At the DFT-PBEsol level, SrPbMgH6 in P3m1, trigonal shows a static k value of 51. At the DFT-PBEsol level, GaAl5P6 in P31m, trigonal (+1% [11-20] uniaxial strain, lateral dimensions fixed) shows a static k value of 11.